- non-crystalline Si₃N₄ with 4.3 surface NH₂ and 4.3 surface NH per square nanometer, MoCl5 adsorbed on a full inhibitor layer of acetylacetone (enol) (bound by Hacac + NH2* → C5H7O2* + NH3; 3.4 per nm²), 1.16 nm² cell: rev-vdW-DF2//r²SCAN+rVV10 (remark: not checked against measurements; one patch of a glass that a learned potential made; the slab has a lower form) adsorption energy of the intact molecule, negative when bound -1.34 eV
- amorphous SiO2 with 4.1 OH per nm², HfCl4 adsorbed on a full inhibitor layer of butanoic acid (bound by nPrCOOH + OH* → C4H7O2* + H2O; 3.4 per nm²), less one molecule per cell,, 1.45 nm² cell: HSE06-D3(BJ)//r²SCAN+rVV10 (remark: not checked against measurements; one patch of a glass that a learned potential made; the slab has a lower form) adsorption energy of the intact molecule, negative when bound -1.74 eV
- bare TiN(100), MoCl5 adsorbed on a full inhibitor layer of thiophene (bound by thiophene → C4H3S* + ½ H2; 3.9 per nm²), 1.78 nm² cell: optB88-vdW//r²SCAN+rVV10 (remark: not checked against measurements) adsorption energy of the intact molecule, negative when bound -2.46 eV
- amorphous Al2O3 with 7.2 OH per nm², tetrakis(dimethylamido)hafnium adsorbed on a full inhibitor layer of bis(dimethylamino)dimethylsilane (bound by SiMe2(NMe2)2 + H* → SiC4H12N* + C2H7N; 1.8 per nm²), less one molecule per cell,, 1.11 nm² cell: r²SCAN+rVV10 (remark: not checked against measurements; crowded by its periodic images; one patch of a glass that a learned potential made; the slab has a lower form) adsorption energy of the intact molecule, negative when bound -1.51 eV
- bare Ru(0001), ethanethiol adsorbed, 1.01 nm² cell: r²SCAN+rVV10 adsorption energy of the intact molecule, negative when bound -1.94 eV
- a-HfO₂ slab with 6.7 surface OH per nm², (dimethylamino)trimethylsilane adsorbed, 1.19 nm² cell: HSE06-D3(BJ)//r²SCAN+rVV10 (remark: not checked against measurements; one patch of a glass that a learned potential made) adsorption energy of the intact molecule, negative when bound -1.27 eV
- bare molybdenum(110), H2O adsorbed on a full inhibitor layer of 3-hexyne (bound by hexyne → C6H9* + ½ H2; 3.3 per nm²), 1.54 nm² cell: optB88-vdW//r²SCAN+rVV10 (remark: r2SCAN+rVV10 missed its lab check on layers' densities and losses) adsorption energy of the intact molecule, negative when bound -0.41 eV
- bare tungsten(110), bis(ethylcyclopentadienyl)ruthenium adsorbed on a full inhibitor layer of (dimethylamino)trimethylsilane (bound by SiMe3(NMe2) → SiC5H14N* + ½ H2; 2.0 per nm²), less one molecule per cell,, 1.48 nm² cell: optB88-vdW//r²SCAN+rVV10 (remark: not checked against measurements) adsorption energy of the intact molecule, negative when bound -1.30 eV
- bare Cu(111), thiophene adsorbed, 0.88 nm² cell: rev-vdW-DF2//r²SCAN+rVV10 (remark: this method missed its lab check on desorption) adsorption energy of the intact molecule, negative when bound -0.59 eV
- amorphous Si2N2O with 1.7 NH2, 3.4 OH and 3.4 NH per nm², (tert-butyl)phosphine adsorbed, 1.18 nm² cell: rev-vdW-DF2//r²SCAN+rVV10 (remark: not checked against measurements; one patch of a glass that a learned potential made; the slab has a lower form) adsorption energy of the intact molecule, negative when bound -0.48 eV